crystal & symmetry & case & method & no-phonon line energy for electron trapping by the defect in charge state +1 [eV] & E$_{rel}$ (e⁻ capture at q = +1) [eV] & mean phonon energy E$_{ph}$ for capture of an electron by the +1 charge state [meV] & lower bound on the Huang–Rhys factor S for electron capture in charge state +1 & classical ΔE$_b$ for nonradiative electron capture at charge +1 [eV] & luminescence band maximum for radiative capture of an electron by the defect with charge +1 [eV] \\
\hline
NaNO & P2$_1$/c & carbon at the oxygen position, site 4e at 0.27 0.55 0.18 & r2SCAN with HSE06 band edges & 3.56 & 1.24 & 105 & 11.8 & 1.08 & 2.31 \\